At the r2SCAN level, Zn2BiBa3KGe3O14 in P2_1, monoclinic shows a modulus of elasticity in shear of 28 GPa and a Young's modulus (Y) of 74 GPa.

According to r2SCAN+rVV10, GaCr3Te8 in R-3m has a magnetic moment per atom of 0.00 μB/atom.

At the r2SCAN level, Al5NiEr6O18 in P-1, triclinic shows an atomic volume of 10.1 Å^3/atom.

According to r2SCAN+D4, GeSi4H2 in Cmcm, orthorhombic has a magnetic moment per atom of 0.00 μB/atom.

In experiments on As2O3 (monoclinic, P21/c), the band gap is 4.0 eV. In experiments on As2O3 (phase not stated), the band gap is 4.0 eV (approximate value). At the HSE06 level, As2O3 in Pccn shows a calculated Eg (direct) of 3.95 eV and a calculated Eg^SOC of 3.95 eV.

At the r2SCAN level, Sn2AgRh3 in C2/m, monoclinic shows a B0 of 172 GPa.

According to r2SCAN, Rb2Mg2(SO4)3 in P213 has a B0 of 61 GPa.

At the r2SCAN level, ZrY4Si3 in I4/mcm, tetragonal shows a ΔEf of -0.73 eV/atom.

At the r2SCAN+rVV10 level, Ga3IO8 in P-42_1m, tetragonal shows a magnetic moment per atom of 0.00 μB/atom.

According to r2SCAN, V8NaS10 in Pmm2, orthorhombic (remark: the magnetic order is undecided) has a magnetic moment per atom of 0.00 μB/atom.

At the r2SCAN level, Ta4Ni3IrPt4 in Pm shows a theoretical density of 17.33 g cm⁻³, a formation energy ΔEcp relative to the most competing phases of 38 meV/atom, a cohesive energy (E_coh) of 6.91 eV/atom and a N(EF) of 0.32 per eV per atom.

At the r2SCAN+rVV10 level, PbAu7TcSb7F48 in P1 shows a ΔEf of -2.04 eV/atom.

According to r2SCAN, Be2Ta3Si in Cmcm, orthorhombic has a calculated energy gap of 0.00 eV.

At the r2SCAN level, CaSb2O6 (0001) in P6_3/mcm, hexagonal (another cut) (remark: may be polar) shows a specific surface energy of 2.15 J/m2.

According to r2SCAN, SnHfB in R-3m, rhombohedral has a theoretical density of 10.28 g cm⁻³, a cohesive energy (E_coh) of 5.86 eV/atom and a N(EF) of 0.169 per eV per atom.

According to r2SCAN+rVV10, Hf3Al2N6 in R-3m, rhombohedral has a B0 of 228 GPa.

At the r2SCAN+rVV10 level, Zn2Cd5Mg2S9 in C2, monoclinic shows an atomic volume of 23.1 Å^3/atom.

According to r2SCAN, BaLaSiO3N in P212121 has a B0 of 111 GPa.

At the r2SCAN level, ReTa2RhBi12O28 (101) in P1, triclinic shows a specific surface energy of 0.51 J/m2.

In experiments on PbSrO3 (Pnma), the density is 7.828 g/cm³ (perovskite, from unit-cell volume). At the r2SCAN level, orthorhombic PbSrO3 in Pnma, orthorhombic shows a theoretical density of 7.71 g cm⁻³, a formation energy ΔEcp relative to the most competing phases of -23 meV/atom and a cohesive energy (E_coh) of 4.56 eV/atom.

At the r2SCAN level, CsBa2Ta2O9B in Pmc2_1, orthorhombic shows a theoretical density of 6.44 g cm⁻³ and a cohesive energy (E_coh) of 6.50 eV/atom.

According to r2SCAN+rVV10, IrPTe in P2_13, cubic has a magnetic moment per atom of 0.00 μB/atom.

At the r2SCAN level, Cd3Sn in Pmmn shows a magnetic moment per atom of 0.00 μB/atom.

According to r2SCAN, In3As5O12 in I-43m, cubic has a modulus of elasticity in shear of 38 GPa and a Young's modulus (Y) of 98 GPa.